formula, case, method, remark, absolute IR intensity A per cell (E-field perpendicular to the surface) [km/mol]
α-cristobalite SiO2(101) slab bearing 4.9 single silanols (≡Si-OH) per square nanometer of surface, "band of the Zr-O stretch of OH bonded to Zr (the higher in wavenumber of 2 such; one mode per cell) at the reacting site before the step Zr-O-H* + Hf(NMe2)4 → Zr-O-Hf(NMe2)3* + HNMe2 (earlier: ZrCl4 binds at O-H and loses Cl as HCl, then H2O replaces the grafted group's Cl with OH, releasing HCl (three times)), in-plane cell area of 1.6 nm²", rev-vdW-DF2, "not checked against measurements; less sure, as it couples to atoms that were held", 67